HSE06 run on Ge_Ga point defect close to the interface of amorphous Al2O3 on amorphous InGa3Zn2O8, 0.6 Å from interface 1 in a-InGa3Zn2O8, coordinated by 4 O (remark: one site in one model) finished: net spin moment, q = -1 = 0.00 Bohr magnetons, shortest bond distance from the Ge atom, to a neighbouring O, charge state -1 = 1.844 angstrom, IAO atomic charge of Ge for the defect in charge state -1 = 0.84 e
G0W0@ωB97X-D3(BJ)//ωB97X-D3(BJ) run on gaseous Mo(acac)3, name: tris(acetylacetonato)molybdenum (remark: not checked against measurements) finished: electron binding energy of occupied level 19, numbered downward from the highest with degenerate levels taken together = 15.0 eV, electron binding energy of occupied level 20, numbered downward from the highest with degenerate levels taken together = 15.9 eV, electron binding energy of occupied level 21, numbered downward from the highest with degenerate levels taken together = 16.1 eV, electron binding energy of occupied level 22, numbered downward from the highest with degenerate levels taken together = 16.3 eV, electron binding energy of occupied level 23, numbered downward from the highest with degenerate levels taken together = 17.1 eV, electron binding energy of occupied level 24, numbered downward from the highest with degenerate levels taken together = 17.7 eV
rev-vdW-DF2 run on Sn_2 on β-Si3N4(10-10) (4.5 NH2 nm⁻² and 4.5 NH nm⁻²), best structure from the search, no reaction with the substrate (remark: the same calculation in r2SCAN+rVV10 missed its lab check; may include a change of the surface itself) finished: energy gain per atom on clustering of isolated adatoms (positive if clustering is favorable) = 0.77 eV, E_detach (one atom to an isolated adatom) = 1.54 eV
PBEsol ΔSCF on r2SCAN+rVV10 geometries run on bare (100) face of TiN, surface Ti atom (bonded to 5 N, and to F of the adsorbate; level with the adsorbate-free surface's top heavy atom; one of 4 alike) beside the adsorbed product of the step WF6 → WF5* + F*, adsorbate coverage of 0.86 per nm² (remark: its lab check passed, but had no case like this; the program warned about the relaxation's electronic state; its calibration, in a metal, may not carry over; the product may have lower forms) finished: E_B(Ti 2p3/2) (E_F = 0, calibrated to one experimental line) = 454.90 eV
PBE0-D3(BJ)//ωB97X-D3(BJ) run on Ru(NH2)2F3···NH3 precursor complex on the gas-phase protolysis pathway to Ru(NH2)3F2 + HF, S = 1/2 (remark: not checked against measurements) finished: 298 K enthalpy referenced to the isolated reactants = -55.6 kJ mol⁻¹
r2SCAN+rVV10 run on bare (111) face of Cu2O, O atom (bonded to H and C, and to Cu of the surface; donating an H bond to O) of intact adsorbed EtOH, adsorbate coverage of 0.81 per nm² (remark: another termination may be more stable; the surface is metastable, as it has a lower form; includes a rearrangement of the slab) finished: bonded O–H distance = 0.99 angstrom, bonded O–C distance = 1.45 angstrom, length of the O-Cu bond to the substrate = 1.92 angstrom, donated H-bond length (H···O) = 1.87 angstrom, vertical distance above the highest heavy atom of the adsorbate-free surface = 1.2 angstrom
HSE06 at r2SCAN's lattice run on 4H-SiC, boron–phosphorus complex (BSi–PSi), 4H structure, net charge 0, Cs-symmetric geometry (remark: the defect has a further local mode, which wasn't calculated) finished: ⟨d(P–C)⟩ over 4 C neighbors of the defect P = 1.826 angstrom, ⟨d(B–C)⟩ over 3 C neighbors of the defect B = 1.748 angstrom
harmonic transition-state theory on RPBE//rev-vdW-DF2 run on the reaction WOF4* → WOF3* + F* on Si-terminated tetragonal WSi2(112) precovered with 6.4 Cl per nm², 1.24 nm² cell (remark: the surface itself rearranges; the layer has a lower arrangement that the search missed; may include a further rebuilding of the surface; may be too fast, as any rise to the separated fragments isn't counted; the reactant is unbound in this method, so this means little) finished: base-10 logarithm of the forward reaction rate constant in s⁻¹ at 200 °C = 1.8, base-10 logarithm of the forward reaction rate constant in s⁻¹ at 300 °C = 3.6, base-10 logarithm of the forward reaction rate constant in s⁻¹ at 400 °C = 4.9
r2SCAN+rVV10 run on polar orthorhombic (Pca21) Hf0.5Zr0.5O2 with Mg on 6.25% of the cation sites and compensating vacancies on 3.12% of the O sites, clamped to the polar phase's (111) plane at -2% biaxial strain, in its own lowest orientation, one quasi-random Hf15Zr15Mg2O62 cell finished: effective coordination number (ECN) of Mg = 5.4, mean bond length at Mg sites = 2.075 angstrom, effective coordination number (ECN) of Hf = 6.6, mean bond length at Hf sites = 2.111 angstrom, effective coordination number (ECN) of Zr = 6.6, mean bond length at Zr sites = 2.129 angstrom
PBEsol on r2SCAN geometries run on RuSi (Pm-3m), W on Si's site (remark: not checked against measurements; may not be converged with the cell's size) finished: defect formation energy of dissolved W, chemical potentials fixed by bulk W and bulk Si = 3.04 eV
r2SCAN+rVV10 run on amorphous SiO2 with 2.1 OSiMe3 and 2.1 OH per nm², etch step (*O)3Si(OSi(CH3)3) + HF(g) + NH3(g) → (*O)2SiF(OSi(CH3)3) + *OH + NH3(g) (HF breaking the Si-O back bond, with NH3 as the proton's relay), at the Si that starts bonded to O at 1.59, O at 1.61, O at 1.65 and O at 1.65 Å, whose 1.61 Å bond breaks, 1.45 nm² cell (remark: one patch of a glass that a learned potential made; one site of one small amorphous model) finished: slab valence band maximum (VBM) including surface states, relative to vacuum, before reaction = -7.00 eV, E_LUMO − E_vac of the slab before reaction = -1.40 eV, E_HOMO − E_vac of the slab (after the step, any gaseous product desorbed) = -7.06 eV, lowest unoccupied eigenvalue of the reacted slab, referenced to the vacuum level, with no gas-phase products present = -1.31 eV
HSE06 on r2SCAN geometries run on interstitially incorporated W in amorphous Al3O3N, lowest-energy site per supercell, averaged over supercells (remark: not checked against measurements; a learned potential made the glass) finished: trap level E_t − E_v (4+/3+) = 1.91 eV, trap level E_t − E_v (3+/+) = 2.98 eV, trap level E_t − E_v (+/0) = 3.43 eV